Simulation summary

compound	case	functional	remark	result
amorphous InGaZnO4 quenched at 270 K/ps	H atom (neighbours Ga at 1.67 Å (which has 4 O), Zn at 1.82 Å (4 O); nearest O at 2.44 and 2.47 Å) at interstitial H (charge -1; as H on metal; nearest metals Ga at 1.7 Å, Zn at 1.8 Å, Zn at 2.6 Å, In at 3.0 Å and Ga at 3.1 Å)	LAK on r2SCAN geometries	such values missed their lab check, which had only other elements; a learned potential made the glass; usually not the lowest form at this charge	quadrupole coupling C_Q of ²H 0.069 MHz; field-gradient asymmetry η 0.16
zinc-blende phase of AlN in which hafnium substitutes for 4.17% of the cations and carbon for 4.17% of the anions	fully relaxed, single Al46Hf2C2N46 SQS	r2SCAN+rVV10	not checked against measurements	energy relative to the wurtzite phase 58.4 meV per formula unit